DFT results

We ran PBEsol on cubic PtIn4 [Im-3m, No. 229] (remark: without LO-TO splitting) and found that its maximum zone-center phonon frequency (no LO-TO splitting) is 199 cm^-1. We ran PET-MAD-S 1.6+D3(BJ) (machine-learned potential) on orthorhombic MgCdHgSe3 [C2221, No. 20] (remark: without LO-TO splitting) and found that its maximum zone-center phonon frequency (no LO-TO splitting) is 295 cm^-1.